DFT results

## α-quartz SiO2(0001) slab carrying 9.7 geminal silanols per nm², onto which 2.8 HF per nm² were placed, one impact of a neutral 50 eV Ar atom, incident along the normal, on a line that passes 1.49 Å from H 2.4 Å above the top and 1.65 Å from O 1.6 Å above the top, slab at 0 K, depths below the host's highest atom, negative above it
r2SCAN molecular dynamics results
remark: one trajectory, not a mean
depth of the projectile (at 27.6 fs): -1.06 Å
depth of the projectile (at 29.6 fs): -0.86 Å
depth of the projectile (at 47.8 fs): 0.00 Å
depth of the projectile (at 94.3 fs): 1.17 Å
depth of the projectile (at 175 fs): 1.33 Å
depth of the projectile (at 252.1 fs): 0.28 Å

## amorphous HfO2 bearing 6.7 surface OH per nm², one impact of a neutral 25 eV Ar atom, projectile launched perpendicular to the surface, aimed to miss hydrogen 0.8 Å deep by 1.81 Å and oxygen 1.2 Å deep by 1.95 Å, 0 K substrate, depths taken from the highest host atom, negative above it
r2SCAN molecular dynamics results
remark: one trajectory, not a mean; a learned potential made the glass
depth of the projectile (at 1.2 fs): -1.54 Å
depth of the projectile (at 7.1 fs): -0.89 Å
depth of the projectile (at 13 fs): -0.25 Å
depth of the projectile (at 19 fs): 0.40 Å
depth of the projectile (at 25.1 fs): 1.03 Å
depth of the projectile (at 31.2 fs): 1.67 Å